Relaxed structures from a DFT study of Sn on Ga's site at the As core of the 90° Shockley partial in GaAs (F-43m)

They can include metastable forms and reference structures, such as a clean host or a free molecule. Learned potentials proposed many of the starting structures, and made any amorphous part.

The defect in the dipole's cell (As288Ga287Sn, charge +1), relaxed in r2SCAN:
576
Lattice="19.6274 -19.6999 0.0151 21.968 19.6999 -0.0305 0 0 16.0337" pbc="T T T"
As 20.435 -16.825 0.01
Ga 22.727 -15.997 0.01
As 15.687 -13.528 0.012
As 22.626 -13.54 0.007
Ga 18.012 -12.706 0.011
As 10.984 -10.243 0.023
As 17.974 -10.247 0.008
Ga 20.295 -9.434 0.006
As 20.326 -6.976 0.006
As 27.201 -6.995 0
Ga 22.643 -6.156 0.002
Ga 29.504 -6.211 0.019
Ga 8.596 -6.109 0.018
Ga 15.708 -6.137 0
As 29.561 -3.751 0.014
As 36.231 -3.8 -0.009
As 8.504 -3.655 0.017
As 22.763 -3.694 0.001
Ga 3.81 -2.863 0.014
Ga 18.191 -2.868 0.001
Ga 25.081 -2.87 -0.006
As 18.532 -0.424 0.001
Ga 1.107 0.416 0.022
As 35.463 2.825 0.015
As 21.131 2.871 -0.002
Ga 16.638 3.749 -0.001
Ga 23.453 3.712 0.003
Ga 37.777 3.716 -0.009
As 30.602 6.117 0.038
As 16.709 6.184 0.005
As 23.574 6.166 -0.001
Ga 18.999 6.991 -0.002
Ga 25.898 6.988 0.011
Ga 32.945 6.972 0.006
As 12.133 9.406 -0.014
As 19.021 9.437 0.003
As 25.942 9.445 0
Ga 14.428 10.198 0.025
Ga 21.315 10.266 -0.006
Ga 28.264 10.277 0.018
As 21.279 12.72 -0.009
As 28.244 12.736 -0.004
Ga 16.688 13.457 -0.008
Ga 23.58 13.546 -0.012
As 23.473 16 -0.022
Ga 18.852 16.795 -0.019
As 3.447 -0.414 0.077
Ga 7.909 0.397 0.057
Ga 30.556 3.639 0.14
As 14.404 12.639 0.068
Ga 31.871 -3.033 0.22
Ga 13.888 0.616 0.269
As 32.43 -0.644 0.74
Ga 11.644 0.607 1.302
As 34.726 -0.622 1.746
Ga 12.181 -6.045 1.943
As 12.243 -3.565 1.851
As 28.788 -0.479 1.95
Ga 24.32 0.426 1.935
As 10.97 2.928 1.894
Ga 8.705 7.005 1.944
As 16.99 -16.816 2.015
Ga 19.296 -15.983 2.016
As 19.175 -13.532 2.012
As 26.047 -13.509 1.988
Ga 14.48 -12.736 2.016
Ga 21.483 -12.715 2.009
As 14.471 -10.257 2.009
As 21.443 -10.26 2.007
As 28.306 -10.263 1.988
Ga 30.615 -9.516 2.001
Ga 9.817 -9.379 2.031
Ga 16.808 -9.429 2.014
Ga 23.745 -9.436 2.006
As 30.605 -7.087 2.008
As 16.843 -6.963 2.019
As 23.77 -6.983 2.005
As 9.83 -6.891 2.016
Ga 19.181 -6.152 2.012
Ga 26.074 -6.18 2.001
As 5.024 -3.665 2.027
As 19.307 -3.692 2.016
As 26.165 -3.721 1.998
Ga 35.108 -3.043 2.01
Ga 21.642 -2.86 2.002
Ga 28.467 -2.94 2.014
Ga 14.686 -2.808 1.978
As 21.969 -0.411 1.984
Ga 17.499 0.411 2.031
Ga 39.277 0.431 1.973
As 4.24 2.871 1.998
As 17.712 2.868 2.004
As 24.628 2.874 1.989
Ga 34.162 3.585 2.011
Ga 20.011 3.7 2.006
Ga 26.993 3.678 2.008
Ga 6.495 3.751 1.959
Ga 13.211 3.816 1.968
As 27.083 6.145 2.002
As 34.105 6.082 1.996
As 13.269 6.235 2.001
As 20.123 6.154 2.003
Ga 15.572 6.98 2.009
Ga 22.427 6.992 2.004
Ga 29.427 6.958 2.048
As 15.58 9.416 2.025
As 22.468 9.448 2.002
As 29.461 9.442 2.015
Ga 17.868 10.237 2.008
Ga 24.779 10.278 2.003
As 17.831 12.685 2.008
As 24.758 12.737 1.996
Ga 20.114 13.523 1.996
Ga 27.075 13.577 2.003
As 20.005 15.976 1.985
Ga 22.285 16.817 1.981
As 21.96 19.273 1.986
Ga 32.891 -6.314 2.116
Ga 7.346 -2.789 2.064
As 15.21 -0.399 2.06
Ga 4.649 0.423 2.065
As 32.858 -3.882 2.242
As 7.031 -0.338 2.202
As 31.711 2.771 2.153
Ga 31.028 0.395 2.456
As 11.755 -0.361 3.632
Ga 11.194 -2.748 3.912
As 38.077 -0.43 3.914
Ga 27.64 0.404 3.903
Ga 35.697 0.415 3.881
Ga 9.859 3.797 3.923
As 9.846 6.229 3.941
As 20.445 -16.824 4.018
Ga 22.738 -15.995 4.021
As 15.681 -13.54 4.014
As 22.622 -13.545 4.014
Ga 18.007 -12.715 4.014
Ga 24.914 -12.725 4.007
As 10.983 -10.255 4.026
As 17.975 -10.258 4.012
As 24.867 -10.279 4.007
Ga 27.162 -9.484 3.997
Ga 13.309 -9.38 4.004
Ga 20.295 -9.441 4.011
As 20.33 -6.984 4.01
As 27.158 -7.049 4.005
As 13.326 -6.894 3.982
Ga 29.466 -6.342 4.011
Ga 22.642 -6.157 4.007
Ga 15.685 -6.106 4.02
Ga 8.673 -5.995 4.027
As 29.459 -3.925 4
As 36.238 -3.772 4.033
As 22.76 -3.7 4.002
As 15.78 -3.641 4.029
As 8.701 -3.49 4.03
Ga 3.784 -2.874 4.019
Ga 25.072 -2.879 3.998
Ga 18.162 -2.849 4.017
As 3.444 -0.421 4.017
As 25.344 -0.424 3.973
Ga 1.129 0.422 3.995
Ga 14.053 0.395 4.046
Ga 20.869 0.42 4.023
As 28.144 2.829 4.024
As 14.283 2.868 3.956
As 21.149 2.872 4.003
As 35.42 2.859 3.995
As 7.575 2.996 3.988
Ga 16.575 3.682 4.001
Ga 23.476 3.707 3.996
Ga 37.761 3.704 3.978
As 16.678 6.136 4.012
As 23.59 6.167 4
Ga 12.136 7.011 4.002
Ga 18.975 6.961 4.006
Ga 25.916 6.996 4.002
Ga 32.941 6.955 4.008
As 12.128 9.439 4.009
As 19.008 9.413 4.007
As 25.966 9.464 4.001
Ga 14.437 10.186 4.038
Ga 21.302 10.252 4.005
Ga 28.295 10.311 4.01
As 21.269 12.707 4
As 28.305 12.792 3.999
Ga 16.688 13.476 4.02
Ga 23.569 13.536 3.996
As 23.455 15.988 3.987
Ga 18.852 16.816 3.981
As 18.523 -0.406 4.075
Ga 30.561 3.619 4.136
As 30.596 6.104 4.072
As 14.423 12.616 4.079
Ga 31.669 -3.053 4.242
Ga 8.071 0.607 4.288
As 31.152 -0.645 4.77
Ga 10.309 0.597 5.326
As 28.848 -0.628 5.759
As 34.778 -0.481 5.928
Ga 39.254 0.419 5.928
As 10.94 2.92 5.905
As 16.967 -16.824 6.012
Ga 19.281 -15.995 6.019
As 19.166 -13.54 6.02
As 26.046 -13.507 6.025
Ga 14.517 -12.694 6.017
Ga 21.475 -12.724 6.019
As 21.434 -10.268 6.017
As 28.309 -10.265 6.001
As 14.489 -10.229 6.004
Ga 30.609 -9.491 6.029
Ga 9.817 -9.383 6.027
Ga 16.823 -9.42 6.014
Ga 23.736 -9.447 6.009
As 30.603 -7.06 6.038
As 16.857 -6.962 6.009
As 23.756 -6.997 6.012
As 9.829 -6.896 6.027
Ga 19.191 -6.152 6.012
Ga 26.06 -6.21 6.01
Ga 12.178 -6.047 6.006
As 26.125 -3.761 6.01
As 4.999 -3.695 6.014
As 19.317 -3.697 6.008
As 12.23 -3.563 6.005
Ga 28.423 -3.035 5.984
Ga 21.651 -2.866 6.008
Ga 35.079 -2.948 6.018
Ga 7.307 -2.809 6.013
As 21.985 -0.418 6.017
Ga 24.3 0.437 5.995
As 4.236 2.876 6.013
As 17.691 2.864 6.01
As 24.613 2.883 6.007
Ga 13.23 3.709 5.97
Ga 20.004 3.688 6.002
Ga 26.963 3.705 5.992
Ga 34.239 3.7 6.032
Ga 6.502 3.753 6.018
As 20.118 6.147 6.008
As 13.255 6.159 5.99
As 27.072 6.164 6.011
As 34.159 6.16 6.007
Ga 8.71 6.996 5.962
Ga 15.552 6.954 6.017
Ga 22.425 6.98 6.002
Ga 29.412 6.985 6.039
As 15.573 9.396 6.039
As 22.465 9.437 6.006
As 29.455 9.459 6.02
Ga 17.865 10.218 6.012
Ga 24.776 10.264 6.002
As 17.838 12.664 6.011
As 24.749 12.72 5.998
Ga 20.114 13.528 6.002
Ga 27.063 13.554 5.995
As 20.006 15.987 5.989
Ga 22.288 16.826 5.99
As 21.976 19.286 5.964
Ga 32.898 -6.301 6.091
Ga 14.642 -2.78 6.055
As 6.75 -0.401 6.094
Ga 4.471 0.414 6.055
Ga 17.323 0.419 6.07
As 31.912 2.825 6.142
As 32.869 -3.866 6.169
As 14.931 -0.331 6.197
Ga 32.551 0.44 6.451
As 10.199 -0.388 7.636
Ga 10.816 -2.772 7.912
As 25.502 -0.425 7.936
Ga 27.89 0.41 7.887
Ga 35.936 0.385 7.882
Ga 9.874 3.767 7.925
As 20.435 -16.825 8.026
Ga 22.727 -15.997 8.026
As 15.688 -13.527 8.023
As 22.626 -13.54 8.023
Ga 18.012 -12.705 8.026
Ga 24.909 -12.683 8.016
As 10.984 -10.242 8.035
As 17.975 -10.247 8.023
As 24.879 -10.239 8.016
Ga 13.321 -9.408 8.012
Ga 20.295 -9.434 8.022
Ga 27.183 -9.444 8.005
As 20.327 -6.975 8.022
As 27.201 -6.995 8.016
As 13.358 -6.938 7.989
Ga 22.643 -6.156 8.019
Ga 29.504 -6.212 8.034
Ga 8.596 -6.109 8.032
Ga 15.708 -6.136 8.016
As 29.561 -3.752 8.026
As 36.229 -3.797 8.004
As 8.504 -3.655 8.033
As 15.833 -3.682 8.011
As 22.763 -3.694 8.017
Ga 3.81 -2.863 8.03
Ga 18.191 -2.868 8.016
Ga 25.081 -2.87 8.008
As 18.532 -0.424 8.016
As 38.229 -0.438 7.965
Ga 1.107 0.416 8.038
Ga 20.849 0.421 7.998
As 35.462 2.828 8.005
As 7.63 2.877 7.999
As 21.132 2.87 8.011
As 28.178 2.853 7.972
As 14.358 2.998 8.007
Ga 16.638 3.749 8.016
Ga 23.455 3.712 8.001
Ga 37.775 3.717 8
As 30.604 6.116 8.037
As 9.841 6.201 7.961
As 16.708 6.184 8.022
As 23.574 6.166 8.012
Ga 12.138 6.974 7.992
Ga 18.999 6.991 8.014
Ga 25.898 6.988 8.008
Ga 32.944 6.974 8.006
As 12.132 9.406 8.004
As 19.021 9.436 8.019
As 25.942 9.445 8.013
Ga 14.428 10.198 8.043
Ga 21.315 10.266 8.01
Ga 28.264 10.277 8.018
As 21.279 12.72 8.007
As 28.245 12.736 8.008
Ga 16.686 13.459 8.008
Ga 23.58 13.546 8.004
As 23.473 16 7.995
Ga 18.85 16.796 7.997
As 3.447 -0.414 8.094
Ga 7.909 0.397 8.074
Ga 30.568 3.636 8.062
As 14.403 12.639 8.085
Ga 31.872 -3.037 8.228
Ga 13.888 0.616 8.285
As 32.438 -0.646 8.727
Ga 11.644 0.607 9.319
As 34.726 -0.621 9.758
As 12.243 -3.564 9.868
Ga 24.316 0.421 9.942
As 10.97 2.928 9.911
As 16.989 -16.815 10.026
Ga 19.296 -15.983 10.031
As 19.175 -13.532 10.028
As 26.047 -13.509 10.004
Ga 14.493 -12.731 10.03
Ga 21.483 -12.715 10.026
As 14.474 -10.253 10.024
As 21.442 -10.261 10.023
As 28.306 -10.263 10.005
Ga 30.615 -9.516 10.018
Ga 9.821 -9.374 10.04
Ga 16.812 -9.427 10.03
Ga 23.744 -9.437 10.023
As 30.605 -7.086 10.025
As 16.844 -6.961 10.035
As 23.769 -6.985 10.022
As 9.831 -6.888 10.032
Ga 19.182 -6.152 10.028
Ga 26.073 -6.183 10.017
Ga 12.183 -6.043 9.958
As 5.024 -3.666 10.043
As 19.306 -3.692 10.032
As 26.162 -3.724 10.014
Ga 28.466 -2.951 10.027
Ga 35.109 -3.042 10.025
Ga 21.641 -2.861 10.017
Ga 14.687 -2.807 9.995
As 28.78 -0.487 9.958
As 21.966 -0.411 9.999
Ga 17.5 0.411 10.047
Ga 39.277 0.431 9.987
As 4.239 2.871 10.015
As 17.713 2.868 10.02
As 24.613 2.871 9.999
Ga 34.221 3.602 10.013
Ga 20.013 3.7 10.019
Ga 26.966 3.689 9.964
Ga 6.494 3.751 9.976
Ga 13.211 3.816 9.985
As 34.113 6.091 10.002
As 13.269 6.235 10.018
As 20.124 6.154 10.019
As 27.075 6.151 10.012
Ga 8.705 7.005 9.961
Ga 15.572 6.981 10.027
Ga 22.427 6.992 10.017
Ga 29.409 6.982 10.011
As 15.58 9.416 10.042
As 22.468 9.448 10.017
As 29.459 9.458 10.025
Ga 17.868 10.237 10.024
Ga 24.78 10.278 10.016
As 17.831 12.685 10.023
As 24.759 12.736 10.012
Ga 20.115 13.522 10.013
Ga 27.076 13.576 10.017
As 20.005 15.976 10
Ga 22.285 16.816 9.997
As 21.959 19.273 10.002
Ga 32.89 -6.313 10.132
Ga 7.346 -2.789 10.08
As 15.211 -0.398 10.076
Ga 4.649 0.423 10.082
As 31.766 2.711 10.055
As 7.032 -0.338 10.219
As 32.857 -3.879 10.255
Ga 31.032 0.341 10.456
As 11.756 -0.361 11.649
Ga 11.194 -2.748 11.929
As 38.08 -0.431 11.93
Ga 27.622 0.341 11.92
Ga 35.7 0.406 11.893
Ga 9.859 3.797 11.94
As 20.443 -16.824 12.034
Ga 22.736 -15.995 12.037
As 15.684 -13.539 12.031
As 22.622 -13.545 12.03
Ga 18.011 -12.715 12.031
Ga 24.913 -12.725 12.024
As 17.976 -10.258 12.029
As 24.867 -10.278 12.024
As 10.99 -10.235 12.042
Ga 27.162 -9.484 12.014
Ga 13.321 -9.371 12.021
Ga 20.296 -9.442 12.027
As 20.328 -6.985 12.027
As 27.158 -7.049 12.022
As 13.329 -6.888 11.999
Ga 29.467 -6.342 12.029
Ga 22.64 -6.161 12.024
Ga 15.688 -6.103 12.037
Ga 8.674 -5.994 12.044
As 29.46 -3.923 12.019
As 36.239 -3.773 12.048
As 22.754 -3.705 12.019
As 15.781 -3.639 12.046
As 8.701 -3.49 12.047
Ga 3.784 -2.875 12.035
Ga 25.065 -2.892 12.016
Ga 18.163 -2.848 12.034
As 3.444 -0.422 12.034
As 25.32 -0.436 11.989
Ga 1.129 0.422 12.011
Ga 20.868 0.42 12.039
As 28.003 2.798 12.039
As 14.284 2.868 11.972
As 21.148 2.872 12.02
As 35.433 2.853 12.01
As 7.575 2.996 12.005
Ga 16.577 3.682 12.018
Ga 23.472 3.71 12.012
Ga 37.775 3.705 11.994
As 16.679 6.136 12.028
As 9.846 6.229 11.958
As 23.588 6.169 12.017
Ga 12.136 7.012 12.019
Ga 18.976 6.961 12.022
Ga 25.911 7 12.017
Ga 32.995 6.983 12.022
As 12.128 9.439 12.026
As 19.009 9.412 12.024
As 25.965 9.465 12.017
Ga 21.303 10.252 12.022
Ga 28.292 10.314 12.026
As 21.27 12.706 12.017
As 28.305 12.794 12.016
Ga 16.688 13.475 12.035
Ga 23.57 13.535 12.013
As 23.455 15.988 12.003
Ga 18.853 16.814 11.997
As 18.523 -0.406 12.091
Ga 14.054 0.395 12.063
As 30.599 6.24 12.085
Ga 14.437 10.188 12.055
As 14.422 12.618 12.096
Sn 30.556 3.606 12.172
Ga 31.672 -3.057 12.259
Ga 8.071 0.607 12.305
As 31.151 -0.643 12.792
Ga 10.309 0.597 13.343
As 28.851 -0.627 13.788
As 34.795 -0.49 13.946
Ga 39.254 0.418 13.946
As 10.941 2.92 13.922
As 16.967 -16.825 14.034
Ga 19.282 -15.995 14.037
As 19.166 -13.54 14.039
As 26.046 -13.507 14.042
Ga 14.528 -12.69 14.037
Ga 21.476 -12.724 14.037
As 21.434 -10.268 14.035
As 28.309 -10.264 14.018
As 14.492 -10.226 14.023
Ga 30.61 -9.49 14.047
Ga 16.826 -9.419 14.032
Ga 23.736 -9.448 14.027
As 16.858 -6.961 14.027
As 23.756 -6.997 14.03
As 9.83 -6.893 14.046
Ga 19.192 -6.152 14.03
Ga 26.06 -6.21 14.028
Ga 12.18 -6.046 14.025
As 26.126 -3.761 14.028
As 4.999 -3.696 14.031
As 19.316 -3.697 14.026
As 12.231 -3.561 14.022
Ga 28.425 -3.037 14.005
Ga 35.086 -2.958 14.037
Ga 21.65 -2.868 14.027
Ga 7.307 -2.809 14.03
As 21.981 -0.419 14.036
Ga 24.295 0.433 14.021
As 4.236 2.876 14.03
As 17.692 2.864 14.028
As 24.594 2.882 14.031
Ga 13.23 3.709 13.986
Ga 20.006 3.688 14.022
Ga 6.501 3.753 14.035
As 20.119 6.147 14.026
As 13.256 6.159 14.007
As 27.064 6.172 14.032
As 34.166 6.165 14.034
Ga 8.71 6.996 13.979
Ga 15.552 6.954 14.034
Ga 22.426 6.98 14.023
As 22.465 9.436 14.023
As 29.453 9.474 14.044
Ga 17.865 10.217 14.028
Ga 24.777 10.263 14.023
As 17.839 12.664 14.027
As 24.749 12.72 14.016
Ga 20.115 13.527 14.019
Ga 27.063 13.553 14.014
As 20.006 15.986 14.006
Ga 22.288 16.826 14.006
As 21.977 19.285 13.981
Ga 9.821 -9.379 14.052
As 30.603 -7.059 14.056
Ga 32.898 -6.298 14.109
Ga 14.643 -2.779 14.073
As 6.75 -0.401 14.111
Ga 4.471 0.414 14.071
Ga 17.323 0.419 14.088
Ga 26.93 3.718 14.064
Ga 34.301 3.709 14.058
Ga 29.393 7.008 14.105
As 15.573 9.397 14.055
As 32.869 -3.861 14.191
As 14.931 -0.331 14.214
As 31.982 2.802 14.294
Ga 32.57 0.387 14.492
As 10.199 -0.388 15.653
Ga 10.816 -2.772 15.93
Ga 27.884 0.412 15.922
Ga 35.939 0.385 15.906
Ga 9.874 3.767 15.941
Ga 24.909 -12.683 16.033
As 24.88 -10.239 16.033
Ga 13.321 -9.408 16.032
Ga 27.184 -9.444 16.022
As 13.358 -6.938 16.007
As 15.833 -3.682 16.029
As 25.5 -0.425 15.957
As 38.232 -0.438 15.984
Ga 20.848 0.421 16.02
As 7.63 2.877 16.015
As 28.172 2.854 16.009
As 14.358 2.998 16.023
As 9.841 6.201 15.978
Ga 12.138 6.974 16.009
